Calculated properties

When Ba2GeAs2 (P21/c) is calculated with r2SCAN+rVV10, the maximum phonon wavenumber is 284 cm^-1, the highest long-wavelength LO phonon frequency ω_LO is 284 cm^-1, the mean vibrational frequency is 119 cm^-1, the Debye temperature θ_D from the average phonon frequency is 229 K, the max. phononic bandgap width is 41 cm^-1 and the zero-point energy is 22.2 meV per atom.
When RbDyZnTe3 (Cmcm) is calculated with r2SCAN+rVV10, the maximum phonon wavenumber is 196 cm^-1, the highest long-wavelength LO phonon frequency ω_LO is 196 cm^-1, the mean vibrational frequency is 98 cm^-1, the Debye temperature θ_D from the average phonon frequency is 188 K, the max. phononic bandgap width is 0 cm^-1 and the zero-point energy is 18.2 meV per atom.
We ran r2SCAN on AlVO4 (C2/m) and found that its maximum phonon wavenumber is 1076 cm^-1, its highest long-wavelength LO phonon frequency ω_LO is 1076 cm^-1, its mean vibrational frequency is 457 cm^-1, its Debye temperature θ_D from the average phonon frequency is 876 K, its max. phononic bandgap width is 0 cm^-1 and its zero-point energy is 84.9 meV per atom.
We ran r2SCAN on Ba2TiVS6 (P-3m1) (remark: has imaginary modes; may be too low, without LO-TO splitting) and found that its maximum phonon wavenumber is 395 cm^-1.